{"formula": "tetragonal AgNi3Co4", "sg": "P-4m2", "xc": "MACE-MPA-0 (machine-learned potential)", "VRH shear modulus G [GPa]": 85.61, "E_VRH [GPa]": 221.3, "stiffness matrix element C11 [GPa]": 257.2, "stiffness matrix element C12 [GPa]": 136.6, "stiffness matrix element C13 [GPa]": 142.2, "stiffness matrix element C33 [GPa]": 244.7}
{"formula": "MoNi5", "sg": "P-62m", "xc": "EAM (force field)", "VRH shear modulus G [GPa]": 48.53, "E_VRH [GPa]": 131.5, "stiffness matrix element C11 [GPa]": 245.5, "stiffness matrix element C12 [GPa]": 160.0, "stiffness matrix element C13 [GPa]": 74.04, "stiffness matrix element C33 [GPa]": 258.4}
{"formula": "monoclinic ZnCdMg3SeTe4", "sg": "Cm", "xc": "MACE-MPA-0 (machine-learned potential)", "VRH shear modulus G [GPa]": 14.68, "E_VRH [GPa]": 38.98, "Poisson's ratio (Voigt–Reuss–Hill average)": 0.328, "polycrystalline P-wave velocity [km s⁻¹]": 3.657, "transverse sound velocity vt of the polycrystalline aggregate [km s⁻¹]": 1.850, "θD from elastic constants [K]": 193.4}
{"formula": "orthorhombic Sc4Se", "sg": "Cmce", "xc": "SevenNet-0 (machine-learned potential)", "VRH shear modulus G [GPa]": 26.56, "E_VRH [GPa]": 70.01, "Poisson's ratio (Voigt–Reuss–Hill average)": 0.318, "polycrystalline P-wave velocity [km s⁻¹]": 5.287, "transverse sound velocity vt of the polycrystalline aggregate [km s⁻¹]": 2.731, "θD from elastic constants [K]": 315.0}
{"formula": "hexagonal FeTiSi", "sg": "P6_3/mmc", "xc": "PET-OMat-S (machine-learned potential)", "VRH shear modulus G [GPa]": 25.85, "E_VRH [GPa]": 73.54, "stiffness matrix element C11 [GPa]": 242.1, "stiffness matrix element C12 [GPa]": 173.4, "stiffness matrix element C13 [GPa]": 121.3, "stiffness matrix element C33 [GPa]": 167.0}
{"formula": "rhombohedral MoLa6O12", "sg": "R-3", "xc": "PET-OMat-S (machine-learned potential)", "VRH shear modulus G [GPa]": 53.57, "E_VRH [GPa]": 139.9, "stiffness matrix element C11 [GPa]": 192.3, "stiffness matrix element C12 [GPa]": 88.45, "stiffness matrix element C13 [GPa]": 80.10, "stiffness matrix element C33 [GPa]": 196.6}
{"formula": "tetragonal TiPb4Ba2O8", "sg": "I4/mmm", "xc": "MACE-MPA-0 (machine-learned potential)", "VRH shear modulus G [GPa]": 37.24, "E_VRH [GPa]": 97.51, "stiffness matrix element C11 [GPa]": 147.1, "stiffness matrix element C12 [GPa]": 62.35, "stiffness matrix element C13 [GPa]": 52.25, "stiffness matrix element C33 [GPa]": 139.9}
{"formula": "hexagonal Ni3Cr", "sg": "P6_3/mmc", "xc": "MEAM (force field)", "remark": "not the ground state", "VRH shear modulus G [GPa]": 73.79, "E_VRH [GPa]": 195.6, "stiffness matrix element C11 [GPa]": 299.5, "stiffness matrix element C12 [GPa]": 150.7, "stiffness matrix element C13 [GPa]": 109.5, "stiffness matrix element C33 [GPa]": 342.3}